Simulation summary

SnReS4 (C2/m), at 4 GPa
functional: r2SCAN-L
density of states within about 0.2 eV of the Fermi level: 0.521 states/eV per atom
spin polarisation near the Fermi level: 12.87 %
largest spin moment on one atom: 0.576 μB

SnReS2Se2 (P-3m1)
functional: rev-vdW-DF2+SOC
magnetic moment: 0.10 μB/atom

Ni2AgSn (Ama2), at 4 GPa
functional: SevenNet-l3i5 (machine-learned potential)
volume: 14.6 Å³/atom

C7H6P2 (P21)
functional: evGW0@PBEsol
calculated smallest direct gap: 4.466 eV